First-principles data

Crystal, Space group, experimental value, Functional, ΔEf [eV per atom]
NaLuS2, R-3m, -, optB86b-vdW, -1.93
wurtzite ZnS, -, ZnS (phase not stated): formation enthalpy -206 kJ/mol (298 K), rev-vdW-DF2, -0.85
antifluorite Na2Te, -, "formation enthalpy -353 kJ/mol (cubic, 298 K)", vdW-DF2, -1.06
green phase CuGd2BaO5, -, -, HSEsol, -2.84